* scandium nickel aluminum silicide ScNi2Al2Si (No. 59), temperature: 1600: PET-MAD, by classical dynamics mean α_L (300–1600 K) from uMLIP molecular dynamics 14.8 ppm/K
* magnesium tantalum nitride MgTaN2 (No. 63), temperature: 1600: PET-MAD, by classical dynamics mean α_L (300–1600 K) from uMLIP molecular dynamics 10.2 ppm/K